Computed values

r²SCAN run on monoclinic YScTaNbO8 in P2, ε = -3.6% along [001], all other strain components zero finished: mean distance to the nearest neighbour = 1.943 Å, shortest distance from O to its first shell of neighbours = 1.861 Å, longest distance from O to its first shell of neighbours = 2.466 Å
GGA-PBEsol run on HfZrO4 in Pc, +2.25% uniaxial strain along [001], other dimensions held finished: mean distance to the nearest neighbour = 2.076 Å, shortest distance from Hf to its first shell of neighbours = 2.038 Å, longest distance from Hf to its first shell of neighbours = 2.268 Å
GGA-PBE run on cubic Mg3ZnTe4 in P-43m, +2% biaxial (111) strain at constant perpendicular cell length finished: mean distance to the nearest neighbour = 2.774 Å, shortest distance from Mg to its first shell of neighbours = 2.836 Å, longest distance from Mg to its first shell of neighbours = 2.854 Å
GGA-PBE run on orthorhombic Ta2O5 in Cmmm, +2.25% biaxial (001) strain at constant perpendicular cell length finished: mean distance to the nearest neighbour = 1.977 Å, shortest distance from O to its first shell of neighbours = 1.946 Å, longest distance from O to its first shell of neighbours = 2.282 Å
GGA-PBE run on SiO2 in C2/c, -2.25% biaxial strain in the (001) plane, other dimensions held finished: mean distance to the nearest neighbour = 1.630 Å, shortest distance from O to its first shell of neighbours = 1.624 Å, longest distance from O to its first shell of neighbours = 1.638 Å
r²SCAN run on cubic SrO in Fm-3m, in the BaO lattice finished: mean distance to the nearest neighbour = 2.772 Å, mean distance from the Sr site to its 6 nearest neighbours = 2.772 Å
GGA-PBE run on Bi2Sb2Te3Se3, two-dimensional crystal, biaxial strain ε_∥ = -0.8% finished: mean distance to the nearest neighbour = 2.894 Å, height between the outermost atoms = 7.738 Å, shortest distance from Sb to its first shell of neighbours = 2.691 Å, longest distance from Sb to its first shell of neighbours = 3.360 Å
GGA-PBEsol run on NiSBr, sheet finished: mean distance to the nearest neighbour = 2.274 Å, height between the outermost atoms = 5.316 Å, lattice constant a = 3.338 Å, lattice constant b = 4.583 Å, mean distance from the Ni site to its 6 nearest neighbours = 2.313 Å